Calculated properties

KCu2NbS4 (Ama2) was studied in r2SCAN shifted to the HSE06 gap, where its a-axis refractive index at 589 nm equals 2.49, its refractive index nb at 589 nm equals 2.50 and its nc(589 nm) equals 2.65. Within r2SCAN+rVV10 shifted to the HSE06 gap, KAlH4P4O14 (P-1) is found to have a refractive index at 589 nm for light polarized at 29° to b of 1.54, a refractive index at 589 nm for light polarized at 30° to a of 1.57 and a refractive index at 589 nm at 34° to the c axis of 1.58. CsTl2SF (P2_1/m) was studied in r2SCAN+rVV10 shifted to the HSE06 gap, where its refractive index at 589 nm for light polarized at 23° to a equals 2.37, its refractive index nb at 589 nm equals 3.00 and its refractive index at 589 nm at 12° to the c axis equals 3.18. Within r2SCAN shifted to the HSE06 gap, Li2EuGeSeS3 (Cm) is found to have a refractive index at 589 nm for light polarized at 4° to a of 2.36, a refractive index nb at 589 nm of 2.38 and an index of refraction at 589 nm almost perpendicular to the ab-plane of 2.44. Within r2SCAN+rVV10 shifted to the HSE06 gap, C13H10ClI2N (C2/c) is found to have a refractive index at 589 nm for light polarized at 20° to a of 2.02, a refractive index nb at 589 nm of 2.04 and a refractive index at 589 nm at 12° to the c axis of 3.31. Cs3PbHg2F9 (P-3m1) was studied in r2SCAN shifted to the HSE06 gap, where its ordinary-ray index of refraction at a wavelength of 589 nm equals 1.74 and its nc(589 nm) equals 1.76. Within r2SCAN shifted to the HSE06 gap, BaZr(BO3)2 (R-3) is found to have an ordinary-ray index of refraction at a wavelength of 589 nm of 1.82 and a nc(589 nm) of 1.73. Within r2SCAN shifted to the HSE06 gap, B-Ta2O5 (C2/c) is found to have a refractive index at 589 nm for light polarized at 39° to a of 2.17, a refractive index nb at 589 nm of 2.22 and a refractive index at 589 nm at 25° to the c axis of 2.32. Experimentally, Ta2O5 (phase not stated) has a refractive index of 2.28 (at 400 nm). Hf3N4 (C2/m) was studied in r2SCAN shifted to the HSE06 gap, where its refractive index at 589 nm for light polarized at 48° to a equals 2.96, its refractive index at 589 nm at 33° to the c axis equals 3.11 and its refractive index nb at 589 nm equals 3.23. PuRuF6 (P-1) was studied in r2SCAN shifted to the HSE06 gap, where its refractive index at 589 nm for light polarized at 26° to a equals 1.69, its refractive index at 589 nm for light polarized at 45° to b equals 1.87 and its refractive index at 589 nm in another direction 45° from the b axis equals 2.28. Within r2SCAN shifted to the HSE06 gap, LiZnPS4 (I-4) is found to have an ordinary-ray index of refraction at a wavelength of 589 nm of 2.26 and a nc(589 nm) of 2.19. KLiCeSe3 (P2_1/m) was studied in r2SCAN+rVV10 shifted to the HSE06 gap, where its refractive index at 589 nm for light polarized at 29° to a equals 2.46, its refractive index at 589 nm at 44° to the c axis equals 3.19 and its refractive index nb at 589 nm equals 3.26. Within r2SCAN+U+rVV10 shifted to the HSE06 gap, KMoH2Br8 (P-1) is found to have a refractive index at 589 nm for light polarized at 38° to b of 1.16, a refractive index at 589 nm for light polarized at 46° to a of 1.62 and a refractive index at 589 nm at 15° to the c axis of 2.57. Within r2SCAN shifted to the HSE06 gap with spin–orbit coupling, Tl2Mg3Br8 (C2/m) is found to have a refractive index nb at 589 nm of 1.94, a nc(589 nm) of 1.94 and an index of refraction for 589 nm light polarized perpendicular to the bc-plane of 2.03. CaMo(PO4)2 (C2/m) was studied in r2SCAN+U shifted to the HSE06 gap, where its refractive index nb at 589 nm equals 1.83, its refractive index at 589 nm at 13° to the c axis equals 1.85 and its refractive index at 589 nm for light polarized at 15° to a equals 2.02. La2SbN (Pnma) was studied in r2SCAN+rVV10 shifted to the HSE06 gap, where its a-axis refractive index at 589 nm equals 3.89, its refractive index nb at 589 nm equals 3.89 and its nc(589 nm) equals 4.28. TlYCrCl6 (C2) was studied in r2SCAN+U+rVV10 shifted to the HSE06 gap, where its refractive index at 589 nm for light polarized at 36° to a equals 1.77, its refractive index nb at 589 nm equals 1.79 and its refractive index at 589 nm at 39° to the c axis equals 1.80. Within r2SCAN shifted to the HSE06 gap, Ba3Gd2IrO9 (P-3m1) is found to have an ordinary-ray index of refraction at a wavelength of 589 nm of 2.40 and a nc(589 nm) of 2.49. Within r2SCAN+U shifted to the HSE06 gap, CrV6Sb3O24 (R3) is found to have an ordinary-ray index of refraction at a wavelength of 589 nm of 2.00 and a nc(589 nm) of 1.99. Tl2PbGeS4 (P21/c) was studied in r2SCAN shifted to the HSE06 gap with spin–orbit coupling, where its refractive index at 589 nm at 32° to the c axis equals 3.22, its refractive index nb at 589 nm equals 3.26 and its refractive index at 589 nm for light polarized at 28° to a equals 3.26. Within r2SCAN+rVV10 shifted to the HSE06 gap, YbGeBr4 (P2/m) is found to have an a-axis refractive index at 589 nm of 2.12, a nc(589 nm) of 2.72 and a refractive index nb at 589 nm of 2.77. Within r2SCAN shifted to the HSE06 gap, EuCm(PO4)2 (I-4m2) is found to have an ordinary-ray index of refraction at a wavelength of 589 nm of 1.83 and a nc(589 nm) of 1.92. Within r2SCAN+rVV10 shifted to the HSE06 gap, Ba4SnTe5 (I4/mmm) is found to have an ordinary-ray index of refraction at a wavelength of 589 nm of 2.35 and a nc(589 nm) of 3.02. Zn3P2S8 (P-4n2) was studied in r2SCAN shifted to the HSE06 gap, where its ordinary-ray index of refraction at a wavelength of 589 nm equals 2.41 and its nc(589 nm) equals 2.37. Within r2SCAN shifted to the HSE06 gap, K3CeAc3O8 (R-3m) is found to have an ordinary-ray index of refraction at a wavelength of 589 nm of 1.86 and a nc(589 nm) of 1.73. Within r2SCAN shifted to the HSE06 gap, lacroixite (NaAl(PO4)F) is found to have a n(589 nm) nearly ⊥ bc of 1.57, a refractive index at 589 nm at 6° to the c axis of 1.57 and a refractive index nb at 589 nm of 1.58. FeAsO4 (P-1) was studied in r2SCAN+U shifted to the HSE06 gap, where its refractive index at 589 nm for light polarized at 15° to b equals 1.85, its n(589 nm) nearly ⊥ bc equals 1.88 and its refractive index at 589 nm at 5° to the c axis equals 1.89. Within r2SCAN shifted to the HSE06 gap, CuPH2Se4 (P1) is found to have a refractive index at 589 nm for light polarized at 37° to b of 2.79, a refractive index at 589 nm for light polarized at 34° to a of 2.94 and a refractive index at 589 nm at 53° to the c axis of 3.10. Within r2SCAN+U shifted to the HSE06 gap, NiFeTeO6 (P4_2nm) is found to have an ordinary-ray index of refraction at a wavelength of 589 nm of 1.07 and a nc(589 nm) of 0.55. C16H13N3S (P-1) was studied in r2SCAN+rVV10 shifted to the HSE06 gap, where its refractive index at 589 nm for light polarized at 38° to b equals 1.65, its refractive index at 589 nm at 16° to the c axis equals 2.08 and its refractive index at 589 nm for light polarized at 53° to a equals 2.27. C8H5N5 (P-1) was studied in r2SCAN+rVV10 shifted to the HSE06 gap, where its refractive index at 589 nm at 28° to the c axis equals 1.53, its refractive index at 589 nm for light polarized at 25° to a equals 1.89 and its refractive index at 589 nm for light polarized at 34° to b equals 1.93. Within r2SCAN shifted to the HSE06 gap, SrYAgF6 (P-31c) is found to have an ordinary-ray index of refraction at a wavelength of 589 nm of 1.48 and a nc(589 nm) of 1.46.